First-principles data

According to DD-RSH-CAM, As on O's site in α-quartz GeO2 in P3121 (remark: not converged with the cell's size; the host's gap may be too wide; this method missed its lab check) has an E(+5/+3) - E_VBM of 3.70 eV and an E_CBM - E(+5/+3) of 4.68 eV.